{"formula": "reaction Al(CH3)(Cp)* → Al(Cp)* + CH3* on θ-CuAl2(101)", "xc": "non-spin-polarized r2SCAN+rVV10//rev-vdW-DF2 in VASP", "remark": "the same calculation in rev-vdW-DF2 missed its lab check; these minima needn't be the lowest", "forward barrier height from the neighbouring reactant-side minimum to the transition state [eV]": 0.236, "activation energy for the back reaction from the local minimum just after the saddle point [eV]": 0.840}
{"formula": "AlF₂I* → AlFI* + F* step on a NiAl(100) slab", "xc": "non-spin-polarized r2SCAN+rVV10//rev-vdW-DF2 in VASP", "remark": "the same calculation in rev-vdW-DF2 missed its lab check; these minima needn't be the lowest", "forward barrier height from the neighbouring reactant-side minimum to the transition state [eV]": 0.609, "activation energy for the back reaction from the local minimum just after the saddle point [eV]": 0.022}